Formula, Case, Functional, Remark, Energy to dissolve NaCl-structure SrO in the host and precipitate monoclinic ZrO2 [eV per Sr]
a free-standing (101) film of 6 cation layers cut from tetragonal (P42/nmc) ZrO2, "indexed on a 3.6 × 3.6 × 5.2 Å cell, with 2 H2O taken up on each face, doped with 1 Sr for Zr and 1 O vacancy per 45 Å² cell, dopants in the outermost cation layer", PBEsol on r2SCAN+rVV10 geometries, not checked against measurements, -1.450